compound	symmetry	method	remark	result
MnFeCo$_4$Ni$_8$	Cm	r2SCAN	-	average distance from Fe to its 12 nearest neighbors 2.498 Å; average distance from Mn to its 12 nearest neighbors 2.503 Å
FeCo$_2$Ni$_5$	Cmmm	r2SCAN	-	average distance from Fe to its 12 nearest neighbors 2.484 Å
PdFe$_2$Cu$_2$Ni$_2$	P-1	r2SCAN	-	average distance from Fe to its 12 nearest neighbors 2.573 Å
V$_2$AlFe$_5$	C222	r2SCAN	doubtful	average distance from Fe to its 12 nearest neighbors 2.610 Å
Fe$_4$Co$_4$Pt	Imm2	PBEsol	-	average distance from Fe to its 12 nearest neighbors 2.530 Å
Fe$_6$Co$_2$Pt	Immm	PBEsol	-	average distance from Fe to its 12 nearest neighbors 2.586 Å
Fe$_2$Pd$_8$Pt	C2/m	r2SCAN	-	average distance from Fe to its 12 nearest neighbors 2.712 Å
Mn$_3$FeCoPd$_2$Ni	C2/m	PBEsol	-	average distance from Fe to its 12 nearest neighbors 2.688 Å; average distance from Mn to its 12 nearest neighbors 2.688 Å
Ni$_3$Fe$_3$Cu$_2$	Cmmm	PBEsol	-	average distance from Fe to its 12 nearest neighbors 2.495 Å
Fe$_2$Pd$_4$Ni$_5$	C2/m	r2SCAN	-	average distance from Fe to its 12 nearest neighbors 2.570 Å